Simulation summary

We ran r²SCAN on Cu2GeS2Se [Imm2] and found that its formation energy is -0.40 eV/atom.